Compound & Space group & Case & Method & Surface energy γ [J/m2] \\
\hline
cubic Pt3V(111) surface & Pm-3m & 8.9 Å film & DFT-PBEsol & 2.01 \\